CaCoPH [R3̄m] was studied in SevenNet-l3i5 (machine-learned potential), where its single-crystal elastic constant C44 equals 30.02 GPa, its isotropic Poisson ratio (VRH) equals 0.341, its vL (polycrystal) equals 5.601 km/s, its polycrystalline transverse sound velocity equals 2.750 km/s and its Debye temperature from elastic wave velocities equals 373.8 K.

Within DFT-HSE06, Sc₂NO [R3̄m] (remark: without LO-TO splitting) is found to have an ω_max(Γ) of 545 1/cm.